diamond cubic Si (space group Fd-3m), Re on Si's site, charge 0, spin 1/2, about D2d symmetry, nucleus: Si with 4 Si at 2.35 to 2.36 Å, 4.51 Å from the atom with the most spin, mean of 8 alike by r2SCAN on HSE06 geometries (remark: a mean over unlike nuclei or directions) => Voronoi atomic spin population ρ 0.001 electrons